Computed values

Compound  Space group  Functional  Enthalpy of formation [eV atom⁻¹]
thallium vanadium sulfide (Tl₃VS₄)  I4̄3m  revPBE  -0.6